r2SCAN on HSE06 geometries predicts that Mg on Si's site next to interstitial O in 4H-SiC (P63mc) (4H polytype, charge -1, spin 1/2, on the quasi-cubic site of Si, about Cs symmetry, nucleus: Si with 4 C at 1.85 to 1.89 Å, 4.46 Å from the atom with the most spin, mean of 2 alike) (remark: the isotropic part lacks core polarization) has an A_iso(²⁹Si) of -12.6 MHz and a ²⁹Si anisotropic hyperfine parameter b (with A∥ = a + 2b) of -1.59 MHz. HSE06-D3(BJ)//r2SCAN+rVV10 gives the reaction (O)2SiHCl* + H2O → (O)2SiH(OH)* + HCl (co-reactant's ligand exchange; following O-H* + SiHCl3 → O-SiHCl2* + HCl and then O-H* + O-SiHCl2* → (O)2SiHCl* + HCl; the grafted Si is bonded to two O of the surface) on OH-terminated amorphous SiO2 (4.1 OH nm⁻²) (1.45 nm² cell) (remark: r2SCAN+rVV10 missed its lab check on barriers; one patch of a glass that a learned potential made; the saddle may be that of another motion) a transition-state energy above the adsorbed reactants of 0.84 eV, an energy of the activated complex with the isolated reactants taken as zero of 0.29 eV and a transition-state energy relative to the adsorbed products of 0.73 eV. PBEsol on r2SCAN geometries gives interstitially incorporated Rh in amorphous LaAlO3 (Fermi level at mid-gap) (remark: not checked against measurements; a learned potential made the glass) a q of the most stable charge state of 1 e. PBEsol ΔSCF on r2SCAN geometries predicts that F_O-Mg_Ga in β-Ga2O3 (C2/m) (charge 0, on the O site with 3 Ga at 1.84 to 1.94 Å and the Ga site with 6 O at 1.94 to 2.07 Å, atom: F with 2 Ga at 1.91 to 2.17 Å and 1 Mg at 2.11 Å, part of the defect) (remark: such values missed their lab check, which had only other elements) has a F 1s binding energy minus that of fluorine substituting for oxygen in charge state +1 of -0.25 eV. DD-r2SCAN predicts that F on N's site next to S on N's site in wurtzite GaN (P63mc) (net spin 0 μB at charge +3 and 1 μB at charge +2, in a metastable form at charge +3) (remark: one charge is never the lowest (negative U); the pair isn't bound at some charges; one vibration describes it poorly; such barriers missed their lab check, and real ones can be far lower) has a classical hole-capture energy barrier from the crossing of the configuration-coordinate curves, initial charge +2 of 0.16 eV. r2SCAN+rVV10 gives a slab model of the cubic HfO2 (111) surface (Fm-3m, free-standing, 5 cation layers) (with 4 H2O taken up on each face per 44 Å² cell) (remark: not checked against measurements; the film left that phase as it relaxed, and what it became depends on the search) a d_1,2 (cation layers numbered from the surface, mean of both surfaces) of 3.043 angstrom and a d_2,3 (cation layers numbered from the surface, mean of both surfaces) of 3.010 angstrom. r2SCAN gives the recoil ejection of F from the surface of Si(110), with one H on each top Si atom, then modified (H replaced by F: 9.6 per nm²) (kick along the outward normal to the F atom, which has 1 F-Si bond to the surface and lies 0.05 Å below the highest atom, 1.25 nm² cell at 0 K) a d(F–Si) for the bond to the surface before the kick of 1.61 angstrom and a q_Bader of the kicked F (before the kick) of -0.84 e. HSE06 gives Zr_Al-V_Al in AlN (charge -1, spin 1/2, about C1 symmetry, nucleus: N with 4 Al at 1.89 to 1.90 Å, 2.89 Å from the atom with the most spin, the lower in isotropic coupling's size of 2 such) an isotropic hyperfine parameter A_iso of ¹⁴N of 4.14 MHz, a dipolar hyperfine coupling T of ¹⁴N (A∥ = A_iso + 2T) of 1.97 MHz, a ¹⁴N NQCC of -0.04 MHz, a local spin population from Voronoi analysis of 0.033 electrons, a spin-up minus spin-down s occupation in the atom's PAW sphere of 0.002 electrons and a N_p↑ − N_p↓ in the atom's PAW sphere of 0.024 electrons. ωB97X-D3(BJ) predicts that the gas-phase conversion of NbCl3I2 to NbCl2I3 via protonolysis by HI with release of HCl has an activation entropy at 298 K and 1 bar relative to the separated reactants on the singlet surface of -155.0 J/(mol K) and a zero-point energy correction to the activation enthalpy from separated reactants (singlet pathway) of -2.7 kJ/mol. r2SCAN+rVV10//rev-vdW-DF2 predicts that the reaction RhO(EtCp)* → Rh(EtCp)* + O* on Rh(100) (remark: the same calculation in rev-vdW-DF2 missed its lab check; a bond is so stretched that an adsorbate may be little more than its pieces) has a barrier height from the adsorbed reactant to the transition state of 0.34 eV. RPBE//rev-vdW-DF2 predicts that the reaction Ru(Me-amd)2(CO)2* → Ru(Me-amd)(CO)2* + Me-amd* on Ru(10-15) precovered with 5.9 NH per nm² (1.69 nm² cell, Me-amd: N,N'-dimethylacetamidinate) (remark: the layer rearranges into a higher form than its reference, and a lower one may exist; the search may have missed a lower arrangement of the layer) has an E_a,app (from the gas-phase reactant) of 1.39 eV and a change in transition-state energy from the clean surface, with both energies relative to the gas of 3.23 eV. transition-state theory on PBEsol with r2SCAN+rVV10's prefactor predicts that a single N adatom on the Mo(211) surface (remark: the same calculation in r2SCAN+rVV10 missed its lab check on barriers) has a hopping rate per path in the second easiest direction at 25 °C of 2e-06 s⁻¹, a hopping rate per path in the second easiest direction at 100 °C of 0.011 s⁻¹, a hopping rate per path in the second easiest direction at 250 °C of 210 s⁻¹ and a hopping rate per path in the second easiest direction at 400 °C of 50000 s⁻¹. r2SCAN gives an O atom (bonded to 2 In and 2 Zn; 2.77 Å from the defect) at interstitial H (charge +1; as a hydroxyl; nearest metals Zn at 2.4 Å, Zn at 2.5 Å, Zn at 2.5 Å, In at 2.6 Å and Zn at 2.6 Å) in amorphous oxide of In and Zn in the atomic ratio 1:2 (remark: such values missed their lab check; a learned potential made the glass) a C_Q(¹⁷O) of 2.49 MHz and a quadrupolar asymmetry parameter η_Q of 0.66. DD-PBE0 on HSE06 geometries predicts that La_Hf-Y_Hf in ordered Hf0.5Zr0.5O2 (Pc) (polar orthorhombic phase, Hf and Zr in alternate (001) planes, charge -1, spin 1/2, about C1 symmetry, nucleus: O with 1 O at 2.13 Å, 1 Hf at 2.19 Å, 2 Zr at 2.19 to 2.28 Å and 1 Y at 2.38 Å, 2.13 Å from the atom with the most spin) (remark: this charge is never the stable one) has a ¹⁷O A_iso of -64.8 MHz, a ¹⁷O anisotropic HFCC A_aniso (A∥ = A_iso + 2A_aniso) of -61.8 MHz, a nuclear quadrupole coupling constant of ¹⁷O of -6.16 MHz and a local spin population from Voronoi analysis of 0.379 electrons. HISS gives N-doped amorphous Ga-Zn-O (one N_O, Ga:Zn = 1:1) (at an O site originally bonded to Ga at 1.85 Å, Ga at 1.89 Å, Zn at 2.12 Å, Zn at 2.25 Å) (remark: a learned potential made the glass; not checked against measurements, and a related check on crystals missed; a single hole may be bound too weakly; one site in one model) a correlation energy U including structural relaxation of 0.63 eV. rev-vdW-DF2 predicts that SiH4* + Cl* → SiH3* + HCl* on Ir(111) predosed to 7.8 Cl per nm² (1.03 nm² cell) (remark: this method missed its lab check on clean surfaces' barriers; a pose with a barely broken bond is lower; an adsorbed state may be short-lived; only a state on top of the layer, and a chemisorbed one may have been missed; it may split as it lands; the search may have missed a lower arrangement of the layer; only an estimate, as no saddle converged; the top lies below the separated reactants or products) has an E_a relative to separately adsorbed reactants of -0.70 eV. HSE06 ΔSCF on r2SCAN+rVV10 geometries predicts that a Cl atom (bonded to Al; accepting an H bond from O; Cl-Al 2.19 Å; one of 3 alike) of intact adsorbed Al2Cl6 on hydroxylated α-Al2O3(0001), with 15.3 bridging OH per nm² (coverage 0.73 per nm²) (remark: not checked against measurements; partly dissociated, with a bond stretched by over 18%) has a ΔBE(Cl 2p3/2) vs. Cl bonded to Al in Al2Cl6(g) of -4.05 eV. HISS gives an O vacancy with added F near the interface of Al2O3 on As-terminated In0.5Ga0.5As(001) (2.8 Å into the amorphous Al2O3 from interface 1, the upper As-terminated (001) face of In0.5Ga0.5As against Al2O3) (remark: one site in one model; not checked against measurements) a passivation energy referenced to molecular F2 (negative = exothermic, E_F at mid-gap of In0.5Ga0.5As) of -5.49 eV and a passivation reaction energy (negative if exothermic) from HF, releasing 1/2 H2, Fermi level at mid-gap of In0.5Ga0.5As of -2.45 eV. RPBE//rev-vdW-DF2 gives the reaction SiCl* + H* → HCl* + Si* on Ni/Si-terminated NiSi(010) (axes b < a < c) (remark: only an estimate, as no saddle converged) an E_a relative to separately adsorbed reactants of 1.62 eV. r2SCAN+rVV10 gives the band of the wag of SH2 bonded to Zn (the lower in wavenumber of 2 such; 2 modes per cell) at the reacting site before the step S-H* + SiMe3(NMe2) → S-SiMe3* + HNMe2 on one-third dissociated H2S monolayer on zinc-blende ZnS(110) (one molecule per surface Zn, fragments SH and H) (1.2 nm² cell) a harmonic frequency ω of the band's lowest-frequency mode of 520 cm⁻¹ and a highest harmonic normal-mode frequency within the band of 526 cm⁻¹.